Computed values

Compound	Symmetry	Case	Functional	Result
hexagonal InVP2I2	#187	+1% biaxial strain in the (0001) plane	DFT-LDA	electronic DOS in a window of about ±0.2 eV centered on the Fermi energy 0.470 states/eV per atom
Ba2TiTaO6	P4/mmm	-2% biaxial strain in the (001) plane	PBE+rVV10L	average volume per atom 13.2 Å³ per atom
CsMnI3	P63/mmc	+3.6% shear strain between [1-100] and [0001]	DFT-LDA	theoretical bandgap energy 1.14 eV
monoclinic ordered CdS0.25Se0.25Te0.5	#6	+1% uniaxial strain along [010]	Stillinger-Weber (force field)	average volume per atom 30.1 Å³ per atom